crystal & case & method & remark & energy of the valence band top at the Gamma point measured from the vacuum level above [eV] & fraction of the VBM state localized on layer 1 from the bottom [%] & fraction of the VBM state localized on layer 2 from the bottom [%] & fraction of the VBM state localized on layer 3 from the bottom [%] & fraction of the VBM state localized on layer 4 from the bottom [%] & fraction of the VBM state localized on layer 5 from the bottom [%] \\
\hline
5-layer stack of WSe2 in AbA BcB AbA BcB CbC stacking & site letters run upward through the stack, cations lowercase and anions uppercase & rev-vdW-DF2 with spin-orbit coupling & not checked against measurements & -5.054 & 5 & 25 & 34 & 29 & 7 \\